Simulation summary

Within r2SCAN, HfZr2Sn2 (No. 127) is found to have an interband ε2 (0.5 eV) of 45, an interband ε2 (0.75 eV) of 35, an interband ε2 (1 eV) of 25, an interband ε2 (1.25 eV) of 24, an interband ε2 (1.5 eV) of 18 and an interband ε2 (2 eV) of 18.
Zr3RhPdAuZn3 (No. 174) was studied in r2SCAN, where its interband ε2 (0.5 eV) equals 113, its interband ε2 (0.75 eV) equals 43, its interband ε2 (1 eV) equals 30, its interband ε2 (1.25 eV) equals 22, its interband ε2 (1.5 eV) equals 24 and its interband ε2 (2 eV) equals 26.